Simulation summary

crystal; symmetry; case; method; distance from the C atom to its nearest neighbour, P (charge +1) [Å]; displacement of the C atom from the lattice site (charge +1) [Å]; distance from the C atom to its nearest neighbour, P (charge 0) [Å]; displacement of the C atom from the lattice site (charge 0) [Å]; distance from the C atom to its nearest neighbour, P (charge -1) [Å]; displacement of the C atom from the lattice site (charge -1) [Å]
GaAl3P4; P-43m, no. 215; C dopant on an Al site, chemically ordered alloy; HSE06 hybrid DFT; 1.98; 0.02; 1.88; 0.48; 1.83; 0.82